Simulation summary

With r2SCAN on HSE06 geometries, we obtain for an aluminum–nitrogen divacancy in 2H-aluminum nitride (charge +3, spin 3/2, about Cs symmetry, nucleus: Al with 4 N at 1.87 to 1.89 Å, 1.89 Å from the atom with the most spin, mean of 2 alike, the lower in isotropic coupling's size of 2 such) (remark: a state with opposed spins is lower; the ground state is unsure) a quadrupole coupling eQVzz/h of ²⁷Al of 2.98 MHz and a net spin on the atom (in its Voronoi cell) of -0.002 electrons.

With HSE, we obtain for a defect pair of carbon on the aluminum site and an interstitial hydrogen atom in sapphire (alumina) (charge +1, spin 1/2, about C1 symmetry, nucleus: Al with 6 O at 1.76 to 2.17 Å, 3.14 Å from the atom with the most spin) (remark: this charge is never the stable one) a quadrupole coupling eQVzz/h of ²⁷Al of 8.01 MHz, a field-gradient asymmetry η of 0.89, a net spin on the atom (in its Voronoi cell) of 0.007 electrons, a net s spin on the atom (in its PAW sphere) of 0.002 electrons, a net p spin on the atom (in its PAW sphere) of 0.002 electrons and a net d spin on the atom (in its PAW sphere) of 0.001 electrons.